With HSE06 hybrid DFT, we obtain for a Cl atom occupying an O lattice site paired with a N atom occupying an O lattice site in monoclinic zirconium dioxide [P2_1/c] (charge +1, spin 1/2, on the O site with 3 Zr at a mean 2.09 Å and the O site with 3 Zr at a mean 2.09 Å, about C1 symmetry, nucleus: Zr with 5 O at 2.04 to 2.24 Å, 1 N at 2.16 Å and 1 Cl at 2.63 Å, 2.16 Å from the atom with the most spin) (remark: this charge is never the stable one; the sign means little, as η is near 1) a quadrupole interaction constant eQV_zz/h for zirconium-91 of -37.3 MHz and an asymmetry parameter η of 0.91.